First-principles data

Calculations on Pnna GeAsSe(001) on I-42m Zr3GeO8(001) with r2SCAN+rVV10 yield a work of separation (WoS) of 0.460 J/m^2, a minimum interfacial distance of 3.08 Å and an interfacial dipole of -0.710 eV.